{"compound": "LaPtC₂", "space_group": "Amm2", "method": "hybrid DFT (HSE06)", "remark": "doubtful: it includes the strain energy of another functional's geometry", "formation energy from the elements [eV per atom]": -0.38}
{"compound": "ZrPtPb", "space_group": "F-43m", "method": "MS1", "formation energy from the elements [eV per atom]": -0.91}